First-principles data

ordered Mg0.5Zn0.5S in I-42d, No. 122, (110) surface, 3.9 Å film / BLYP / computed minimum direct band gap 3.422 eV
Na3Ba3PBi2 in P31m, No. 157, neutral P self-interstitial, 27-atom cell / DD-PBE0 (remark: doubtful) / computed largest eigenvalue gap in the neighborhood of the Fermi level 0.529 eV / computed occupied-unoccupied gap 0.529 eV